Compound; Symmetry; System; Functional; Remark; Result; experiment
ZrAu4; #87; -; DFT (PBEsol); -; "N(E) within ~0.2 eV of EF 0.384 states/eV per atom; shear modulus (VRH average) 43.96 GPa; Hill Young's modulus EH 121.5 GPa; second-order elastic constant C11 206.7 GPa; second-order elastic constant C12 149.3 GPa; second-order elastic constant C13 157.3 GPa"; -
TaCoNiCu; #47; -; HSE06 hybrid DFT; doubtful: a missing or small moment may come from starting with too little spin, or none; softest optical mode frequency at q = 0 (negative if unstable) 125.0 cm^-1; -
V2GeO; #160; -; DFT-LDA; -; average volume per atom 11.0 Å³ per atom; -
4H-zinc sulphide; #186; -; r2SCAN meta-GGA; -; static k value 8.5; ZnS (ZnS type): static permittivity = 8.3
TeO3 (tellurium trioxide); #167; uniaxial strain ∥ [0001]: -0.8%; r²SCAN+D3(BJ); -; "E_strain 0.532 meV per atom; applied uniaxial stress (σ > 0 for tension) -1.773 GPa"; -
Zn3ScAlS6; #160; -; GAM; doubtful: the gap is so narrow that the bands may be inverted; orientationally averaged effective hole mass (harmonic average) 0.863 m_0; -
SrAg2InGe; #44; -; r2SCAN meta-GGA; -; enthalpy of formation -0.36 eV per atom; -
MgGaAlO4; #74; -; HSE06 hybrid DFT; without LO-TO splitting; highest-frequency Γ mode without LO–TO splitting 739 cm^-1; -
TaV2C2; #166; -; PET-OMAD-S (machine-learned potential); without LO-TO splitting; highest-frequency Γ mode without LO–TO splitting 664 cm^-1; -
LiHfPdIn; #216; -; DFT (PBEsol); -; enthalpy of formation -0.57 eV per atom; -
ScNi4Ga; #65; -; DFT-LDA; -; N(E) within ~0.2 eV of EF 0.578 states/eV per atom; -
PtPdTe4; #14; -; rVV10; -; average volume per atom 25.8 Å³ per atom; -